First-principles data

Ga on Si's site next to interstitial C in diamond cubic Si (space group Fd-3m) (charge 0, spin 1/2, about C2v symmetry, nucleus: Si with 1 C at 1.82 Å and 3 Si at 2.33 to 2.46 Å, 1.82 Å from the atom with the most spin, mean of 2 alike) was studied in HSE06, where its Voronoi spin population of the atom equals 0.011 electrons, its N_s↑ − N_s↓ in the atom's PAW sphere equals -0.004 electrons, its integrated p spin density inside the atomic PAW sphere equals -0.012 electrons and its d-projected spin magnetization within the atom's PAW sphere equals 0.013 electrons.